Computed values

OFR2 run on rhombohedral ordered Sn0.4Si0.2Ge0.4 [R3m] finished: density of states within about 0.2 eV of the Fermi energy = 0.083 states/eV per atom
DFT-HSE06 run on trigonal Pt2Al3 [P-3m1], -2% axial strain in the [11-20] direction finished: density of states within about 0.2 eV of the Fermi energy = 0.146 states/eV per atom
vdW-DF2 run on tetragonal NbWGe [P4/nmm] finished: density of states within about 0.2 eV of the Fermi energy = 0.708 states/eV per atom
r2SCAN+D3(BJ) run on Cu2SnGeO6 [Pmm2], -1.5% biaxial strain in the (001) plane finished: density of states within about 0.2 eV of the Fermi energy = 0.470 states/eV per atom, strain-induced change in total energy = 3.902 meV atom⁻¹, average of the two in-plane principal stresses (tension taken as positive) = -3.199 GPa